{"formula": "amorphous Ga-Zn oxide (Ga:Zn = 1:5)", "case": "Zn atom (neighbours O at 1.87, 2.00 and 2.31 Å; H at 1.54 Å; nearest metal Ga at 2.82 Å; 1.54 Å from the defect) at interstitial H (charge -1; as H on metal; nearest metals Zn at 1.5 Å, Zn at 2.0 Å, Zn at 2.7 Å, Zn at 2.8 Å and Zn at 3.0 Å)", "xc": "LAK ΔSCF on r2SCAN geometries", "remark": "not checked against measurements; a learned potential made the glass; usually not the lowest form at this charge; without the cell's charged background, about 0.2 eV higher per unit of positive charge", "ΔE_B(Zn 2p) with respect to the pristine-film Zn average [eV]": 0.23}
{"formula": "amorphous InGaZnO_x (In/Ga/Zn molar ratio 5/1/3)", "case": "Zn atom (neighbours O at 1.88, 1.97, 1.98 and 1.99 Å; nearest metal Zn at 3.03 Å), no defects, quench #5", "xc": "r2SCAN ΔSCF", "remark": "not checked against measurements; a learned potential made the glass", "ΔE_B(Zn 2p) with respect to the pristine-film Zn average [eV]": -0.13}
{"formula": "amorphous GaZnO_x (Ga/Zn = 1/1)", "case": "Zn atom (neighbours O at 1.92, 1.95 and 1.97 Å; H at 1.63 Å; nearest metal Ga at 3.09 Å; 1.63 Å from the defect) at an O vacancy holding one H (charge -1; as H on metal; the missing O was bonded to 1 Ga and 3 Zn; nearest metals Zn at 1.7 Å, Zn at 1.9 Å, Ga at 2.2 Å, Zn at 2.6 Å and Ga at 3.2 Å)", "xc": "r2SCAN ΔSCF", "remark": "not checked against measurements; a learned potential made the glass; metals trap two of the electrons; without the cell's charged background, about 0.2 eV higher per unit of positive charge", "ΔE_B(Zn 2p) with respect to the pristine-film Zn average [eV]": -0.21}
{"formula": "amorphous InZnO_x (In/Zn = 1/1)", "case": "Zn atom (neighbours O at 1.97, 2.04 and 2.04 Å; H at 1.58 Å; nearest metal Zn at 2.76 Å; 1.58 Å from the defect) at an O vacancy holding one H (charge -1; as H on metal; the missing O was bonded to 1 In and 2 Zn; nearest metals Zn at 1.8 Å, In at 2.4 Å, Zn at 2.4 Å, In at 3.4 Å and Zn at 3.7 Å)", "xc": "r2SCAN ΔSCF", "remark": "not checked against measurements; a learned potential made the glass; it may ionize in a larger cell; metals trap two of the electrons, and in HSE06 such forms are almost never as stable as charge +1; without the cell's charged background, about 0.2 eV higher per unit of positive charge", "ΔE_B(Zn 2p) with respect to the pristine-film Zn average [eV]": 0.22}